First-principles data

| formula | system | theory | remark | result |
|---|---|---|---|---|
| Si(111) with one Cl on each top Si atom | etch step (*Si)3SiCl + HF(g) → (*Si)2SiClF + *SiH (HF breaking the Si-Si back bond), 1.15 nm² cell | HSE06-D3(BJ)//r2SCAN+rVV10 | not checked against measurements | adsorption energy E_ads prior to reaction, with negative values for exothermic adsorption -0.13 eV |
| amorphous SiO₂ with 4.1 F/nm² | ligand transfer F* + Si(CH3)4 → CH3* + SiF(CH3)3, which hands CH3 to a top Si atom (originally bonded to 3 O and 1 F), 1.45 nm² cell | ωB97M-V//r2SCAN+rVV10 | not checked against measurements; one patch of a glass that a learned potential made | adsorption energy E_ads prior to reaction, with negative values for exothermic adsorption -0.52 eV; ΔE (separated reactants → separated products) -0.25 eV; reaction energy to the adsorbed products, referenced to the separated reactants, excluding desorption -0.64 eV; E_des of the gaseous product 0.39 eV |
| otherwise H-covered Si(110) | reaction SiH2Cl2(g) → SiH2Cl* + Cl* (dissociative adsorption) at two bonded surface atoms (bare Ge and bare Ge), 1.25 nm² cell | HSE06-D3(BJ)//r2SCAN+rVV10 with a CCSD(T) cluster correction | not checked against measurements | E_ads of the unreacted molecule (negative = bound) -0.42 eV; reaction energy relative to the separated reactants -1.76 eV |